Simulation summary

We ran PET-OMat-S (machine-learned potential) on Ti3Pd3GeSi2 [P-62m] and found that its formation energy per atom is -0.75 eV atom⁻¹.